InP (indium phosphide) [F-43m], in compression along [111], other stresses relaxed | RPBE (remark: not checked against measurements) | first-peak true compressive stress of the perfect crystal: 16.0 GPa | compressive engineering strain at peak stress: 22 %
LiNbO3 (lithium niobate) [R3c], LiNbO3-type structure, in compression along [10-10], other stresses relaxed | r2SCAN (remark: not checked against measurements; in r2SCAN an instability sets in before the peak; the crystal gives way abruptly) | first-peak true compressive stress of the perfect crystal: 51.5 GPa | compressive engineering strain at peak stress: 22 %
SiC [P63mc], 4H polytype, in compression along [10-10], other stresses relaxed | HSE06 on r2SCAN geometries (remark: not checked against measurements) | estimated ideal compressive strength σc (stress at the r2SCAN peak strain): 76.4 GPa
SiO2 (silica) [P3121], α-quartz structure, in compression along [10-10], other stresses relaxed | PBEsol (remark: not checked against measurements) | first-peak true compressive stress of the perfect crystal: 24.2 GPa | compressive engineering strain at peak stress: 22.9 %
Si3N4 (silicon nitride) [P63/m], β-Si3N4-type structure, in compression along [0001], other stresses relaxed | r2SCAN (remark: not checked against measurements; in r2SCAN an instability sets in before the peak; the crystal gives way abruptly) | first-peak true compressive stress of the perfect crystal: 269.4 GPa | compressive engineering strain at peak stress: 25.5 %
Ta [Im-3m], in compression along [110], other stresses relaxed | PBEsol (remark: not checked against measurements) | first-peak true compressive stress of the perfect crystal: 14.3 GPa | compressive engineering strain at peak stress: 11.2 %
Ru (ruthenium) [P63/mmc], in compression along [2-1-10], other stresses relaxed | PBEsol (remark: not checked against measurements; in r2SCAN an instability sets in before the peak) | first-peak true compressive stress of the perfect crystal: 127.7 GPa | compressive engineering strain at peak stress: 16 %
CoSi2 (cobalt disilicide) [Fm-3m], fluorite-type structure, in compression along [110], other stresses relaxed | PBEsol (remark: not checked against measurements; in r2SCAN an instability sets in before the peak) | first-peak true compressive stress of the perfect crystal: 19.7 GPa | compressive engineering strain at peak stress: 19 %
TaN (tantalum nitride) [P-6m2], WC-type structure, in compression along [10-10], other stresses relaxed | PBEsol (remark: not checked against measurements) | first-peak true compressive stress of the perfect crystal: 103.3 GPa | compressive engineering strain at peak stress: 16.6 %
GaN (gallium nitride) [P63mc], wurtzite structure, in compression along [0001], other stresses relaxed | r2SCAN (remark: not checked against measurements) | first-peak true compressive stress of the perfect crystal: 33.2 GPa | compressive engineering strain at peak stress: 12 % | theoretical strength as a fraction of the modulus of elasticity E: 0.092
MoSi2 [I4/mmm], C11b structure, in compression along [100], other stresses relaxed | PBEsol (remark: not checked against measurements; in r2SCAN an instability sets in before the peak) | first-peak true compressive stress of the perfect crystal: 53.2 GPa | compressive engineering strain at peak stress: 14.7 %
GaAs (gallium arsenide) [F-43m], in compression along [111], other stresses relaxed | PBEsol (remark: not checked against measurements; in r2SCAN an instability sets in before the peak) | first-peak true compressive stress of the perfect crystal: 19.5 GPa | compressive engineering strain at peak stress: 18 %
Ge [Fd-3m], in compression along [111], other stresses relaxed | HSE06 on r2SCAN geometries (remark: not checked against measurements; a rough estimate, from a coarse k-mesh) | estimated ideal compressive strength σc (stress at the r2SCAN peak strain): 24.9 GPa